SevenNet-0 (machine-learned potential) gives monoclinic Ga2 Li2 S3 Se1 (space group C2) a formation energy of -1.00 eV per atom.

DFT (PBEsol) gives Ba2MgTeO6 (space group Fm-3m) a formation energy of -2.43 eV per atom.

DFT (LDA) predicts that tetragonal Cu1 Zn2 Zr3 (space group P4/mmm) has a formation energy of -0.20 eV per atom.

SevenNet-l3i5 (machine-learned potential) gives RbCrS2 (space group R3m) a formation energy of -0.90 eV per atom.

SG4 gives Ga3AlN3Sb (space group P3m1) a formation energy of -0.31 eV per atom.

WC predicts that Rb2MgCdF6 (space group Fm-3m) has a formation energy of -3.00 eV per atom.

DFT (r2SCAN) gives tetragonal Pt1 Ti1 Zr2 (space group P4/mmm) a formation energy of -0.56 eV per atom.

DFT (r2SCAN) predicts that tetragonal Al1 La2 Ni2 Si1 (space group P4mm) has a formation energy of -0.60 eV per atom.

hybrid DFT (HSE06) predicts that cubic Bi1 Cu1 Zn1 (space group F-43m) has a formation energy of 0.05 eV per atom.

DFT (PBEsol) predicts that Co4Hf3V (space group Im-3m) has a formation energy of -0.26 eV per atom.

SCAN predicts that tetragonal Cu1 Lu1 Y2 (space group P4/mmm) has a formation energy of -0.09 eV per atom.

MACE-MPA-0 (machine-learned potential) gives tetragonal Br1 I1 Na4 O1 (space group I4mm) a formation energy of -1.47 eV per atom.

DFT (PBEsol) gives orthorhombic Ag2 Pb1 S2 Se2 Si1 (space group Fmm2) a formation energy of -0.37 eV per atom.

DFT (LDA) predicts that rhombohedral Cd3 Mg2 Se1 Te4 (space group R3m) has a formation energy of -0.50 eV per atom.

MACE-MPA-0 (machine-learned potential) predicts that Ca6Si2SO (space group C2/m) has a formation energy of -1.20 eV per atom.

SCAN gives cubic Hf2 Ta1 Zr1 (space group Fm-3m) a formation energy of 0.17 eV per atom.